binary-encounter-Bethe (BEB) theory on G0W0 levels//ωB97X-D3(BJ) run on gaseous SiMe3(NEtMe), name: (ethylmethylamino)trimethylsilane (remark: this method missed its lab check) finished: peak total electron-impact ionisation cross-section = 24.7 Å²
binary-encounter-Bethe (BEB) theory on Hartree-Fock orbitals with an ωB97M-V threshold run on gaseous Si(OMe)3(dmae), name: (2-dimethylaminoethoxy)trimethoxysilane (remark: this method missed its lab check) finished: peak total electron-impact ionisation cross-section = 28.8 Å²
binary-encounter-Bethe (BEB) theory on Hartree-Fock orbitals with an ωB97M-V threshold run on gaseous In(C5Me5)Me, name: methyl(pentamethylcyclopentadienyl)indium (remark: this method missed its lab check) finished: peak total electron-impact ionisation cross-section = 31.7 Å²
binary-encounter-Bethe (BEB) theory on Hartree-Fock orbitals with an ωB97M-V threshold run on gaseous AlMe2Cl, name: chlorodimethylaluminium (DMAC) (remark: this method missed its lab check) finished: peak total electron-impact ionisation cross-section = 12.0 Å²